First-principles data

Q: What does GGA-PBE give for YMn₆Sn₅Ge (space group P-6m2, no. 187)?
A: The enthalpy of formation is -0.2 eV per atom.

Q: What does MACE-MPA-0+D3(BJ) (machine-learned potential) give for ZrSn₂S₆ (space group C2/m, no. 12)?
A: The enthalpy of formation is -0.9 eV per atom.

Q: What does SevenNet-0 (machine-learned potential) give for LaY (space group P-6m2, no. 187)?
A: The enthalpy of formation is 0.0 eV per atom.

Q: What does SCAN give for Ti₄AlSi₄Ge₃ (space group C2, no. 5) (remark: doubtful: it includes the strain energy of another functional's geometry)?
A: The enthalpy of formation is -0.5 eV per atom.

Task: estimate the r²SCAN result for WMo₂VS₆O₂ (space group Cm, no. 8) (remark: doubtful: it includes the strain energy of another functional's geometry).
Answer: enthalpy of formation -1.2 eV per atom

Task: estimate the SCAN result for TaMo₃S₆Se₂ (space group Pm, no. 6) (remark: doubtful: it includes the strain energy of another functional's geometry).
Answer: enthalpy of formation -0.9 eV per atom

Task: estimate the SevenNet-0 (machine-learned potential) result for LaCuSbO (space group P4/nmm, no. 129).
Answer: enthalpy of formation -1.7 eV per atom

Experimentally, ZnO (wurtzite, P63mc) has a formation enthalpy of -1.816 eV/atom (298.15 K).
Q: What does GGA-PBE give for rock-salt ZnO?
A: The enthalpy of formation is -1.3 eV per atom.

Q: What does GGA-PBE give for HfZr3V2Re6 (space group P3m1)?
A: The enthalpy of formation is -0.4 eV per atom.

Task: estimate the PBE+D3(BJ) result for Sn₃S₅Se (space group Cm, no. 8).
Answer: enthalpy of formation -0.5 eV per atom

Task: estimate the GGA-PBEsol result for scheelite-type ThGeO₄.
Answer: enthalpy of formation -2.8 eV per atom

Task: estimate the PBE+D3(BJ) result for Bi2Sb2SSe5 (space group C2/m).
Answer: enthalpy of formation -0.3 eV per atom

Task: estimate the GGA-PBEsol result for ZnCd₂Hg₃S₃Te₃ (space group Cm, no. 8).
Answer: enthalpy of formation -0.3 eV per atom

Q: What does GGA-PBEsol give for TaVSb2O10 (space group Cm) (remark: doubtful: it includes the strain energy of another functional's geometry)?
A: The enthalpy of formation is -1.9 eV per atom.

Task: estimate the MACE-MPA-0+D3(BJ) (machine-learned potential) result for HfSn₂Se₆ (space group C2/m, no. 12).
Answer: enthalpy of formation -0.7 eV per atom

Q: What does PET-MAD-S 1.6 (machine-learned potential) give for Ti₃S₄ (space group P6₃/m, no. 176)?
A: The enthalpy of formation is -1.7 eV per atom.

Task: estimate the GGA-PBE result for Hf₃Sn₃N₈ (space group R-3m, no. 166).
Answer: enthalpy of formation -0.7 eV per atom

In experiments on Bi2Se3 (R-3m), the formation enthalpy is -145.5 kJ/mol (298.15 K).
Q: What does PET-OMAD-S+D3(BJ) (machine-learned potential) give for rhombohedral Bi₂Se₃?
A: The enthalpy of formation is -0.4 eV per atom.

Task: estimate the r²SCAN result for Na₃Li₂ReO₆ (space group C2, no. 5).
Answer: enthalpy of formation -2.0 eV per atom

Q: What does GGA-PBEsol give for BaHfTe₃ (space group Pnma, no. 62)?
A: The enthalpy of formation is -1.1 eV per atom.

Q: What does GGA-PBE give for YSc4Ga2N7 (space group Cm) (remark: doubtful: it includes the strain energy of another functional's geometry)?
A: The enthalpy of formation is -1.3 eV per atom.

Q: What does GGA-PBEsol give for FeNi₂Al₃ (space group P-3m1, no. 164)?
A: The enthalpy of formation is -0.6 eV per atom.

Task: estimate the MACE-MPA-0 (machine-learned potential) result for a 2D sheet of WVS₄ (space group Pmmn, no. 59) (1 layer) (remark: doubtful: it includes the strain energy of another functional's geometry).
Answer: enthalpy of formation -0.8 eV per atom

Q: What does MACE-MPA-0 (machine-learned potential) give for D03 FeCo₃?
A: The enthalpy of formation is 0.0 eV per atom.